Relaxed structures from a DFT study of a Si dangling bond (backed by three O) near the interface of SiO2 on Si0.75Ge0.25(001) strained to Si

They can include metastable forms and reference structures, such as a clean host or a free molecule. Learned potentials proposed many of the starting structures, and made any amorphous part.

A reaction's end (Ge20H9NO69Si113), relaxed in r2SCAN:
212
Lattice="10.8886 0 0 0 10.8886 0 0.5327 0.1803 30.2467" pbc="T T T"
O 2.849 8.251 0.136
O 8.342 2.763 0.25
Si 1.302 1.241 0.622
Si 4.427 4.197 0.62
Si 1.68 7.164 0.589
Si 3.982 9.347 0.659
Si 7.282 1.615 0.781
Si 9.466 3.824 0.835
Si 7.486 7.413 0.779
Si 9.156 9.158 0.782
Si 2.824 5.462 1.837
Si 2.837 0.063 1.966
Si 5.692 2.822 2.037
Si 8.346 5.555 1.983
Si 0.121 8.248 1.974
Si 5.611 8.221 1.962
Si 0.069 2.586 2.116
Si 8.3 10.895 2.129
Si 4.229 1.442 3.31
Si 1.515 4.071 3.278
Si 4.217 6.802 3.267
Si 7.016 4.18 3.401
Si 9.727 6.839 3.38
Si 1.492 9.585 3.356
Si 6.866 9.58 3.427
Si 9.643 1.314 3.525
Si 2.889 2.787 4.7
Ge 0.16 5.415 4.741
Ge 5.547 5.47 4.749
Si 2.887 8.196 4.662
Si 8.317 8.212 4.718
Ge 5.511 0.053 4.788
Si 8.33 2.785 4.781
Ge 0.143 10.849 4.85
Ge 1.552 6.841 6.122
Ge 6.961 6.861 6.149
Si 4.168 9.525 6.146
Ge 1.541 1.421 6.153
Ge 6.948 1.43 6.172
Si 4.204 4.096 6.155
Si 9.68 4.082 6.181
Si 9.629 9.499 6.197
Si 5.562 2.772 7.549
Si 8.318 5.447 7.525
Si 2.883 5.461 7.543
Si 5.558 8.213 7.53
Si 11.02 8.161 7.529
Si 2.857 10.892 7.538
Si 8.305 10.903 7.549
Si 0.141 2.743 7.56
Si 4.201 1.394 8.876
Si 9.652 1.383 8.919
Si 1.528 4.083 8.899
Si 6.962 4.096 8.902
Si 4.218 6.844 8.911
Si 9.666 6.804 8.886
Si 1.491 9.523 8.889
Si 6.93 9.549 8.899
Si 8.306 8.171 10.225
Si 2.894 2.748 10.275
Si 8.31 2.754 10.297
Ge 5.583 5.448 10.294
Ge 11.014 5.411 10.278
Si 2.861 8.208 10.281
Ge 5.535 10.918 10.275
Ge 11.005 10.865 10.299
Ge 1.545 1.376 11.683
Ge 6.903 1.42 11.709
Si 4.229 4.076 11.7
Si 9.667 4.068 11.712
Ge 1.524 6.796 11.681
Ge 6.988 6.837 11.703
Si 9.607 9.476 11.653
Si 4.177 9.572 11.689
Si 10.943 8.102 13.018
Si 5.565 8.237 13.005
Si 8.233 10.823 12.993
Si 11.048 2.717 13.056
Si 2.917 5.432 13.079
Si 8.344 5.433 13.104
Si 2.866 10.906 13.141
Si 5.545 2.785 13.166
Si 9.617 1.283 14.259
Si 1.427 9.429 14.322
Si 1.561 4.052 14.421
Si 4.274 6.887 14.381
Si 6.893 9.522 14.437
Si 6.987 4.13 14.51
Si 9.655 6.794 14.514
Si 4.192 1.422 14.565
Si 10.901 10.741 15.598
Si 8.388 2.647 15.71
Si 2.809 8.158 15.711
Ge 11.094 5.399 15.836
Ge 5.772 5.728 15.845
Si 8.277 8.209 15.823
Ge 5.592 10.92 15.901
Si 3.025 2.962 15.962
O 1.076 0.887 16.3
Si 10.085 3.6 17.01
Si 4.207 4.597 17.089
Si 1.814 6.574 17.137
Si 3.969 9.622 17.087
Si 9.426 9.745 17.118
Si 7.309 1.157 17.154
Si 0.818 1.978 17.472
O 2.322 2.607 17.464
Ge 6.939 7.155 17.509
O 3.029 5.602 17.655
O 8.376 10.9 17.658
H 3.044 10.545 17.801
O 5.02 3.981 18.356
H 9.637 3.976 18.362
O 9.994 8.961 18.446
O 6.804 2.007 18.451
O 1.1 7.209 18.454
Si 5.332 8.545 18.594
O 0.34 1.143 18.777
Si 6.311 3.395 19.122
O 7.538 4.463 19.19
O 9.585 6.41 19.207
Si 10.631 7.664 19.199
Si 8.006 6.017 19.408
O 5.973 9.796 19.463
O 4.672 7.527 19.706
Si 10.922 1.166 20.364
O 5.813 3.073 20.607
O 9.325 1.099 20.698
O 11.039 8.108 20.696
O 0.645 2.547 20.901
O 4.658 0.724 20.99
O 7.746 6.331 20.997
Si 5.653 10.345 20.96
O 0.709 10.729 21.02
O 3.234 2.877 21.259
Si 4.5 7.627 21.319
Si 4.703 2.273 21.459
O 1.591 4.918 21.532
O 7.041 10.829 21.608
O 2.973 7.256 21.692
Si 10.948 9.392 21.683
Si 1.76 3.309 21.776
O 4.931 9.131 21.767
Si 8.599 0.208 21.856
O 9.366 9.676 21.926
O 5.438 6.565 22.082
Si 6.937 6.069 22.387
Si 2.273 6.032 22.489
O 6.948 4.505 22.829
O 5.224 2.431 22.987
O 0.796 9.094 23.081
O 8.751 0.979 23.263
O 1.472 2.861 23.301
O 3.43 5.21 23.279
O 1.238 6.58 23.586
O 7.482 6.931 23.645
Si 6.187 3.448 23.805
H 1.904 3.32 24.028
O 9.863 7.662 24.246
Si 0.56 7.925 24.192
Si 8.131 1.232 24.723
O 7.217 2.565 24.679
Si 3.921 5.138 24.805
O 5.28 4.28 24.853
Si 8.486 7.197 24.887
O 7.239 10.825 25.167
H 2.273 10.232 25.298
O 4.198 6.61 25.385
O 2.711 4.338 25.545
O 1.094 8.259 25.647
O 9.37 1.504 25.727
O 8.696 5.819 25.728
O 7.929 8.359 25.891
O 5.411 8.936 25.976
Si 6.9 9.581 26.157
O 0.788 2.755 26.457
Si 1.994 9.407 26.501
Si 4.513 7.686 26.554
Si 10.161 2.297 26.886
Si 2.057 3.673 26.856
H 4.039 10.75 26.879
O 3.133 8.301 27.083
O 9.346 3.662 27.227
Si 8.978 5.247 27.214
H 2.817 0.813 27.358
N 3.161 10.746 27.388
O 3.198 2.724 27.521
O 0.791 9.902 27.548
O 5.382 4.217 27.631
O 5.371 6.889 27.701
O 6.95 10.223 27.66
O 1.685 4.85 27.88
O 10.215 6.081 27.88
O 5.435 1.519 28.007
O 10.312 1.255 28.123
O 7.635 5.483 28.079
Si 4.642 2.913 28.238
Si 6.044 5.547 28.31
H 3.378 10.516 28.352
Si 6.222 0.287 28.744
Si 10.978 10.765 28.702
Si 0.592 5.621 28.784
O 1.372 6.835 29.512
O 9.882 9.838 29.462
H 7.741 7.387 29.586
O 5.152 10.264 29.569
O 7.294 0.971 29.716
O 4.436 3.216 29.814
O 1.133 0.302 29.883
O 10.913 4.556 29.853
O 5.762 5.468 29.915
H 2.4 2.425 29.961

A reaction's end (Ge20H9NO69Si113), relaxed in r2SCAN:
212
Lattice="10.8886 0 0 0 10.8886 0 0.5327 0.1803 30.2467" pbc="T T T"
O 8.333 2.713 0.248
O 2.818 8.204 0.158
Si 4.402 4.131 0.642
Si 1.657 7.114 0.602
Si 3.939 9.325 0.632
Si 1.282 1.276 0.708
Si 7.251 1.572 0.761
Si 9.447 3.784 0.835
Si 7.454 7.383 0.765
Si 9.141 9.109 0.753
Si 2.812 5.427 1.851
Si 5.583 8.209 1.945
Si 2.83 0.045 1.972
Si 8.326 5.528 1.968
Si 0.097 8.213 1.972
Si 5.683 2.777 2.05
Si 8.29 10.857 2.097
Si 0.054 2.613 2.175
Si 4.218 1.41 3.325
Si 1.504 4.077 3.32
Si 4.206 6.783 3.262
Si 1.473 9.561 3.347
Si 7.002 4.156 3.396
Si 9.704 6.811 3.377
Si 6.853 9.557 3.411
Si 9.617 1.285 3.517
Si 2.88 2.766 4.711
Ge 5.537 5.452 4.743
Si 2.873 8.179 4.656
Si 8.3 8.193 4.711
Ge 5.51 0.029 4.79
Si 8.315 2.762 4.779
Ge 0.143 5.416 4.761
Ge 0.126 10.828 4.842
Ge 1.539 6.839 6.131
Ge 6.948 6.845 6.145
Si 4.157 9.507 6.142
Ge 1.523 1.402 6.151
Ge 6.935 1.415 6.176
Si 4.195 4.084 6.156
Si 9.665 4.064 6.18
Si 9.613 9.482 6.191
Si 5.551 2.762 7.55
Si 8.306 5.435 7.522
Si 2.873 5.452 7.541
Si 5.547 8.199 7.528
Si 11.007 8.158 7.532
Si 2.847 10.879 7.533
Si 8.296 10.891 7.546
Si 11.018 2.731 7.558
Si 4.188 1.386 8.872
Si 9.642 1.374 8.918
Si 1.517 4.074 8.895
Si 6.952 4.088 8.901
Si 4.208 6.835 8.911
Si 9.655 6.795 8.883
Si 1.48 9.519 8.889
Si 6.919 9.539 8.895
Si 8.298 8.167 10.221
Si 2.885 2.743 10.272
Si 8.303 2.75 10.293
Ge 5.576 5.443 10.293
Ge 11.006 5.407 10.272
Si 2.853 8.204 10.276
Ge 5.528 10.914 10.27
Ge 10.998 10.863 10.298
Si 9.599 9.476 11.649
Ge 1.536 1.375 11.682
Ge 6.895 1.419 11.704
Si 4.222 4.071 11.696
Si 9.659 4.067 11.706
Ge 1.517 6.795 11.674
Ge 6.98 6.835 11.699
Si 4.168 9.571 11.684
Si 10.94 8.105 13.01
Si 5.56 8.241 12.999
Si 8.227 10.827 12.99
Si 11.04 2.721 13.051
Si 2.914 5.435 13.07
Si 8.339 5.434 13.099
Si 2.862 10.907 13.137
Si 5.54 2.784 13.164
Si 9.608 1.291 14.257
Si 1.422 9.433 14.317
Si 1.557 4.059 14.41
Si 4.271 6.891 14.372
Si 6.882 9.531 14.433
Si 6.981 4.135 14.505
Si 9.651 6.802 14.502
Si 4.188 1.421 14.564
Si 10.9 10.753 15.59
Si 8.377 2.654 15.71
Si 2.809 8.163 15.704
Ge 11.094 5.412 15.822
Ge 5.773 5.742 15.838
Si 8.276 8.222 15.806
Si 3.027 2.975 15.946
Ge 5.582 10.921 15.912
O 1.079 0.889 16.3
Si 10.083 3.617 16.989
Si 4.211 4.605 17.078
Si 1.819 6.577 17.124
Si 3.961 9.613 17.101
Si 9.423 9.759 17.101
Si 7.302 1.165 17.162
Si 0.817 2.003 17.448
O 2.323 2.625 17.449
Ge 6.946 7.176 17.496
O 3.034 5.609 17.651
O 8.375 10.909 17.657
H 3.032 10.534 17.813
O 5.025 3.979 18.34
H 9.66 3.984 18.352
O 1.111 7.22 18.441
O 9.999 8.971 18.422
O 6.807 2.01 18.47
Si 5.354 8.561 18.607
O 11.213 1.202 18.767
Si 6.326 3.418 19.109
O 7.558 4.481 19.139
O 9.597 6.423 19.193
Si 10.639 7.678 19.173
Si 8.016 6.033 19.381
O 5.973 9.849 19.442
O 4.774 7.539 19.765
Si 10.931 1.241 20.355
O 5.846 3.16 20.615
O 9.341 1.192 20.72
O 11.049 8.141 20.667
O 4.679 0.822 20.947
O 0.681 2.616 20.883
Si 5.66 10.431 20.926
O 7.747 6.33 20.969
O 0.703 10.781 20.982
O 3.26 2.975 21.256
Si 4.574 7.697 21.37
Si 4.726 2.361 21.455
O 1.61 4.992 21.598
Si 10.932 9.441 21.621
O 7.045 10.917 21.572
O 3.05 7.298 21.727
Si 8.603 0.266 21.841
Si 1.781 3.373 21.783
O 4.929 9.237 21.759
O 9.349 9.718 21.858
O 5.536 6.717 22.213
Si 7.025 6.128 22.413
Si 2.339 6.091 22.538
O 6.98 4.569 22.874
H 3.124 10.947 22.893
O 5.23 2.513 22.99
O 0.768 9.161 23.026
H 2.646 0.502 23.247
O 8.752 0.973 23.279
O 1.486 2.881 23.291
O 3.483 5.261 23.331
O 1.337 6.69 23.646
O 7.732 6.975 23.6
Si 6.209 3.501 23.83
H 1.925 3.295 24.041
Si 0.675 8.057 24.199
O 10.036 7.735 24.536
Si 8.101 1.213 24.73
O 7.218 2.57 24.679
O 5.326 4.344 24.895
Si 3.923 5.133 24.872
Si 8.588 7.218 24.953
O 7.191 10.807 25.142
H 3.372 10.813 25.18
O 2.734 4.24 25.535
O 4.069 6.583 25.548
O 1.407 8.589 25.514
O 9.328 1.441 25.756
O 8.703 5.807 25.759
O 7.955 8.371 25.912
O 5.439 8.838 25.942
N 2.807 10.845 26.013
Si 6.882 9.564 26.15
O 0.75 2.74 26.398
H 3.057 0.736 26.6
Si 4.542 7.673 26.653
Si 2.144 9.448 26.672
Si 2.032 3.608 26.844
Si 10.161 2.241 26.879
O 9.341 3.604 27.235
Si 8.967 5.186 27.233
O 3.243 8.389 27.293
O 3.127 2.648 27.556
O 6.919 10.204 27.646
O 5.3 4.178 27.658
O 1.657 4.816 27.836
O 5.415 6.855 27.76
O 1.102 9.91 27.828
O 10.191 6.031 27.911
O 5.36 1.469 27.978
O 10.38 1.186 28.096
O 7.613 5.374 28.089
Si 4.573 2.853 28.256
Si 6.028 5.472 28.341
Si 6.15 0.251 28.719
Si 0.583 5.554 28.79
Si 11.028 10.757 28.807
O 9.897 9.761 29.419
O 1.365 6.764 29.52
O 5.102 10.215 29.539
H 7.705 7.338 29.575
O 7.221 0.957 29.696
O 4.403 3.149 29.84
O 10.917 4.473 29.848
O 5.758 5.391 29.945
H 2.336 2.392 29.955
O 0.953 0.337 30.122

A reaction's end (Ge20H9NO69Si113), relaxed in HSE06:
212
Lattice="10.8886 0 0 0 10.8886 0 0.5327 0.1803 30.2467" pbc="T T T"
O 2.829 8.201 0.192
O 8.323 2.728 0.272
Si 4.407 4.132 0.646
Si 1.665 7.117 0.629
Si 1.299 1.268 0.701
Si 9.171 9.124 0.75
Si 3.947 9.325 0.655
Si 7.249 1.581 0.772
Si 7.477 7.395 0.781
Si 9.447 3.789 0.851
Si 2.822 5.426 1.863
Si 2.828 0.04 1.988
Si 8.332 5.535 1.984
Si 0.105 8.218 1.99
Si 5.596 8.208 1.955
Si 5.681 2.78 2.061
Si 8.296 10.86 2.094
Si 0.054 2.596 2.167
Si 4.218 1.411 3.33
Si 1.507 4.065 3.313
Si 4.213 6.784 3.267
Si 7.003 4.159 3.401
Si 9.708 6.816 3.387
Si 1.478 9.562 3.362
Si 6.865 9.557 3.41
Si 9.616 1.285 3.519
Si 2.88 2.765 4.712
Ge 5.538 5.453 4.748
Si 2.88 8.177 4.659
Si 8.304 8.195 4.713
Si 8.316 2.763 4.777
Ge 0.149 5.408 4.756
Ge 0.124 10.829 4.846
Ge 5.515 10.916 4.787
Ge 1.543 6.833 6.127
Ge 6.95 6.846 6.146
Si 4.162 9.505 6.141
Ge 1.524 1.402 6.153
Ge 6.937 1.415 6.173
Si 4.194 4.082 6.156
Si 9.667 4.062 6.177
Si 9.613 9.481 6.193
Si 5.551 2.76 7.544
Si 2.874 5.448 7.539
Si 8.309 5.431 7.516
Si 5.547 8.198 7.527
Si 11.008 8.153 7.524
Si 2.849 10.875 7.528
Si 8.296 10.889 7.543
Si 11.017 2.73 7.556
Si 4.189 1.383 8.863
Si 9.639 1.372 8.91
Si 1.518 4.071 8.888
Si 6.953 4.084 8.891
Si 4.207 6.833 8.904
Si 9.655 6.793 8.873
Si 1.481 9.512 8.877
Si 6.92 9.538 8.889
Si 8.299 8.163 10.208
Si 2.885 2.739 10.259
Si 8.299 2.745 10.283
Ge 5.575 5.438 10.28
Ge 11.006 5.406 10.263
Si 2.849 8.2 10.266
Ge 5.527 10.912 10.262
Ge 10.996 10.857 10.283
Si 9.598 9.47 11.635
Ge 1.536 1.368 11.665
Ge 6.893 1.416 11.699
Si 4.22 4.066 11.682
Si 9.655 4.063 11.689
Ge 1.514 6.792 11.669
Ge 6.978 6.832 11.684
Si 4.162 9.567 11.669
Si 11.038 2.716 13.025
Si 10.935 8.106 13.002
Si 5.551 8.234 12.978
Si 8.228 10.817 12.976
Si 2.914 5.428 13.056
Si 8.334 5.428 13.079
Si 2.859 10.901 13.121
Si 5.531 2.781 13.152
Si 9.614 1.287 14.231
Si 1.423 9.432 14.307
Si 1.552 4.048 14.384
Si 4.266 6.886 14.355
Si 6.872 9.522 14.407
Si 4.177 1.415 14.547
Si 6.975 4.133 14.484
Si 9.639 6.796 14.481
Si 10.89 10.747 15.571
Si 8.374 2.646 15.669
Si 2.811 8.157 15.689
Ge 11.088 5.402 15.785
Ge 5.765 5.737 15.823
Si 8.246 8.202 15.782
Si 3.008 2.963 15.928
Ge 5.575 10.91 15.886
O 1.05 0.856 16.336
Si 10.07 3.611 16.952
Si 7.298 1.161 17.119
Si 4.198 4.592 17.055
Si 1.812 6.563 17.09
Si 3.961 9.608 17.091
Si 9.396 9.743 17.053
Si 0.797 2.002 17.448
O 2.302 2.619 17.424
Ge 6.921 7.173 17.493
O 3.022 5.598 17.621
O 8.366 10.903 17.613
H 3.028 10.537 17.783
O 5.017 3.972 18.317
H 9.625 3.996 18.301
O 6.806 2.017 18.417
O 1.088 7.203 18.398
O 9.98 8.949 18.363
Si 5.338 8.57 18.62
O 11.2 1.251 18.797
Si 6.316 3.406 19.079
O 7.54 4.474 19.132
Si 10.618 7.665 19.122
O 9.579 6.412 19.165
Si 8.002 6.024 19.37
O 5.954 9.851 19.465
O 4.755 7.552 19.776
Si 10.921 1.247 20.381
O 5.839 3.115 20.578
O 11.027 8.145 20.607
O 9.337 1.19 20.762
O 0.664 2.605 20.95
O 4.659 0.794 20.997
O 7.75 6.321 20.959
Si 5.655 10.419 20.955
O 0.695 10.776 20.983
O 3.252 2.951 21.21
Si 4.716 2.349 21.438
Si 4.576 7.696 21.384
O 1.648 4.996 21.55
Si 10.923 9.419 21.584
O 7.045 10.91 21.588
O 3.053 7.306 21.748
Si 1.801 3.385 21.772
O 4.942 9.224 21.789
Si 8.6 0.249 21.866
O 9.351 9.706 21.857
O 5.547 6.713 22.207
Si 7.036 6.129 22.407
Si 2.331 6.089 22.526
O 6.972 4.573 22.866
O 5.199 2.545 22.969
O 0.78 9.095 22.967
O 8.759 0.919 23.322
O 1.563 2.963 23.31
O 3.464 5.279 23.349
O 1.267 6.637 23.598
O 7.761 6.965 23.589
Si 6.184 3.514 23.813
H 1.987 3.457 24.018
H 1.642 10.931 24.032
Si 0.677 8.025 24.175
H 10.997 0.342 24.414
O 7.191 2.569 24.64
O 10.035 7.786 24.555
N 1.045 0.335 24.795
Si 8.073 1.224 24.75
O 5.311 4.35 24.886
Si 3.917 5.153 24.885
H 1.266 1.307 24.953
Si 8.59 7.242 24.953
O 7.169 10.831 25.185
O 1.492 8.512 25.453
O 2.723 4.274 25.555
O 4.085 6.597 25.555
O 9.293 1.51 25.77
O 8.726 5.844 25.773
O 7.926 8.389 25.892
O 5.416 8.856 25.994
Si 6.86 9.576 26.176
H 3.03 10.534 26.155
O 0.724 2.799 26.432
Si 2.152 9.457 26.6
Si 4.514 7.683 26.683
Si 10.134 2.284 26.907
Si 2.027 3.645 26.872
O 9.319 3.643 27.266
Si 8.961 5.227 27.252
O 3.206 8.381 27.307
O 3.114 2.682 27.573
O 5.313 4.172 27.668
O 1.066 9.957 27.703
O 6.915 10.209 27.673
O 5.375 6.852 27.787
O 1.648 4.854 27.856
O 10.181 6.058 27.946
O 5.345 1.468 27.994
O 10.357 1.207 28.098
O 7.597 5.424 28.081
Si 4.565 2.855 28.26
Si 6.015 5.478 28.35
Si 6.143 0.262 28.739
Si 0.575 5.576 28.817
Si 11.051 10.773 28.758
O 9.953 9.771 29.421
O 1.357 6.773 29.56
H 7.726 7.335 29.596
O 5.11 10.224 29.572
O 7.211 0.976 29.708
O 4.41 3.159 29.843
O 10.912 4.487 29.865
O 1.033 0.351 30.034
H 2.389 2.427 30.015
O 5.766 5.388 29.954

A reaction's end (Ge20H9NO69Si113), relaxed in HSE06:
212
Lattice="10.8886 0 0 0 10.8886 0 0.5327 0.1803 30.2467" pbc="T T T"
O 2.861 8.209 0.174
O 8.354 2.737 0.288
Si 4.416 4.15 0.632
Si 1.69 7.125 0.608
Si 1.275 1.249 0.69
Si 3.99 9.316 0.67
Si 7.28 1.589 0.78
Si 7.473 7.383 0.807
Si 9.149 9.117 0.776
Si 9.469 3.802 0.872
Si 2.837 5.438 1.862
Si 2.834 0.036 1.967
Si 5.688 2.785 2.044
Si 8.34 5.532 2.006
Si 0.115 8.215 1.973
Si 5.606 8.199 1.992
Si 8.302 10.864 2.117
Si 0.078 2.602 2.176
Si 4.221 1.415 3.316
Si 1.525 4.074 3.317
Si 4.219 6.779 3.288
Si 7.006 4.152 3.407
Si 9.723 6.821 3.39
Si 1.488 9.557 3.352
Si 6.872 9.563 3.432
Si 9.634 1.289 3.527
Si 2.894 2.769 4.712
Si 2.883 8.179 4.666
Si 8.319 8.199 4.722
Ge 5.512 0.036 4.791
Si 8.325 2.762 4.782
Ge 0.16 5.412 4.761
Ge 5.548 5.446 4.761
Ge 0.141 10.826 4.847
Ge 1.55 6.836 6.137
Si 4.165 9.509 6.146
Ge 1.536 1.404 6.153
Ge 6.943 1.416 6.178
Si 4.203 4.079 6.167
Si 9.675 4.066 6.18
Ge 6.961 6.847 6.151
Si 9.627 9.485 6.201
Si 2.882 5.449 7.546
Si 8.318 5.433 7.523
Si 5.555 8.202 7.528
Si 11.017 8.156 7.536
Si 2.856 10.879 7.535
Si 8.304 10.891 7.548
Si 0.136 2.732 7.557
Si 5.561 2.761 7.555
Si 4.197 1.384 8.872
Si 9.647 1.376 8.915
Si 1.524 4.072 8.893
Si 6.963 4.087 8.9
Si 4.215 6.838 8.909
Si 9.662 6.795 8.882
Si 1.49 9.517 8.887
Si 6.927 9.539 8.894
Si 8.304 8.164 10.215
Si 2.892 2.742 10.266
Si 8.309 2.749 10.291
Ge 5.583 5.443 10.286
Ge 11.013 5.407 10.271
Si 2.859 8.204 10.274
Ge 5.534 10.912 10.269
Ge 11.003 10.862 10.29
Si 9.603 9.473 11.639
Ge 1.543 1.373 11.674
Ge 6.899 1.419 11.704
Si 4.226 4.071 11.686
Si 9.663 4.066 11.701
Ge 1.522 6.795 11.675
Ge 6.984 6.835 11.694
Si 4.171 9.57 11.681
Si 11.046 2.719 13.039
Si 10.94 8.109 13.005
Si 5.558 8.236 12.992
Si 8.233 10.819 12.98
Si 2.921 5.431 13.064
Si 8.34 5.432 13.09
Si 2.864 10.905 13.13
Si 5.538 2.787 13.155
Si 9.617 1.286 14.237
Si 1.425 9.434 14.312
Si 1.56 4.055 14.398
Si 4.271 6.886 14.367
Si 6.884 9.524 14.418
Si 6.979 4.136 14.492
Si 9.646 6.803 14.49
Si 4.184 1.424 14.551
Si 10.896 10.75 15.58
Si 8.381 2.649 15.676
Si 2.808 8.157 15.694
Ge 11.095 5.412 15.798
Ge 5.772 5.739 15.837
Si 8.262 8.21 15.799
Si 3.018 2.971 15.94
Ge 5.586 10.921 15.884
O 1.06 0.878 16.314
Si 10.074 3.619 16.959
Si 7.305 1.166 17.128
Si 4.203 4.6 17.074
Si 1.812 6.574 17.115
Si 3.965 9.62 17.074
Si 9.41 9.75 17.078
Si 0.803 2.007 17.444
O 2.308 2.623 17.433
Ge 6.935 7.172 17.504
O 3.024 5.604 17.635
O 8.37 10.907 17.625
H 3.037 10.544 17.778
O 5.021 3.985 18.34
H 9.621 4.003 18.307
O 6.809 2.027 18.42
O 1.09 7.21 18.426
O 9.988 8.96 18.395
Si 5.331 8.569 18.597
O 11.2 1.232 18.776
Si 6.316 3.407 19.101
O 7.539 4.478 19.169
O 9.583 6.427 19.205
Si 10.626 7.679 19.162
Si 8.007 6.027 19.4
O 5.933 9.845 19.454
O 4.714 7.547 19.729
Si 10.91 1.24 20.359
O 5.83 3.086 20.591
O 11.039 8.161 20.649
O 9.322 1.171 20.717
O 0.648 2.602 20.921
O 4.646 0.77 21.019
O 7.751 6.325 20.989
Si 5.638 10.391 20.954
O 0.701 10.788 20.979
O 3.244 2.941 21.215
Si 4.535 7.665 21.337
Si 4.703 2.327 21.452
O 1.598 4.951 21.608
Si 10.936 9.449 21.617
O 7.038 10.869 21.573
O 3.012 7.272 21.696
Si 8.588 0.255 21.845
Si 1.783 3.338 21.787
O 4.926 9.18 21.768
O 9.361 9.725 21.881
O 5.488 6.644 22.133
Si 6.977 6.1 22.401
Si 2.311 6.075 22.523
O 6.949 4.541 22.854
O 5.182 2.522 22.986
O 0.791 9.165 23.018
O 8.721 0.988 23.268
O 1.557 2.823 23.3
O 3.455 5.279 23.339
O 1.284 6.669 23.605
O 7.593 6.943 23.637
Si 6.167 3.498 23.824
H 1.946 3.3 24.038
Si 0.598 8.021 24.146
O 9.933 7.724 24.333
Si 8.088 1.234 24.725
O 7.173 2.567 24.672
H 2.316 10.916 24.789
O 5.294 4.356 24.885
Si 3.9 5.16 24.875
Si 8.54 7.219 24.917
O 7.209 10.821 25.159
O 2.704 4.283 25.543
O 4.057 6.613 25.54
O 1.214 8.48 25.543
O 9.327 1.503 25.724
N 2.661 10.693 25.707
O 8.75 5.838 25.752
O 7.971 8.386 25.894
O 5.46 8.853 25.982
H 3.203 0.548 26.107
Si 6.902 9.578 26.161
O 0.759 2.741 26.43
Si 4.515 7.709 26.646
Si 2.024 9.41 26.589
Si 10.151 2.265 26.878
Si 2.042 3.618 26.856
O 9.344 3.635 27.239
Si 8.982 5.222 27.231
O 3.204 8.46 27.232
O 3.178 2.674 27.516
O 5.355 4.176 27.659
O 6.957 10.222 27.653
O 5.345 6.861 27.769
O 0.993 9.87 27.766
O 1.662 4.8 27.872
O 10.211 6.04 27.928
O 5.398 1.476 28.026
O 10.337 1.178 28.071
O 7.612 5.453 28.053
Si 4.606 2.866 28.254
Si 6.029 5.5 28.331
H 2.97 0.533 28.383
H 3.265 10.792 28.635
Si 6.213 0.262 28.748
Si 0.599 5.566 28.812
Si 10.984 10.746 28.781
O 9.869 9.764 29.44
O 1.404 6.769 29.527
H 7.721 7.332 29.621
O 5.231 10.191 29.609
O 7.288 0.985 29.698
O 4.391 3.19 29.826
O 10.926 4.514 29.89
O 5.778 5.404 29.936
H 2.363 2.369 29.96
O 0.925 0.345 30.082
